Computed values

carbon diselenide (CSe2) (#136), at 4 GPa; HSE06+D3; theoretical minimum vertical band gap: 2.281 eV; C11: 24.25 GPa; C12: 24.33 GPa; C13: 17.79 GPa; C33: 29.55 GPa; C44: 8.10 GPa
Zr4Pt4SnGeSi2 (#6), -1.2% uniaxial strain along [001]; HSE06; theoretical minimum vertical band gap: 1.498 eV; direction-averaged hole mass mh (harmonic mean): 0.414 m0; E(ε) − E(0): 1.792 meV per atom; uniaxial normal stress (compression negative): -2.441 GPa
Sr4Sn3O10 (#139), +2.4% biaxial strain in the (100) plane; r²SCAN50; theoretical minimum vertical band gap: 7.019 eV
Hg6S5Te (R3); HSE06; theoretical minimum vertical band gap: 0.254 eV